Crystal & Symmetry & Theory & Calculated bandgap [eV] \\
\hline
AlGaSb2 & P-4m2 & PBEsol & 0.40 \\
InScN2 & P3m1 & GW (G₀W₀@PBE) & 2.19 \\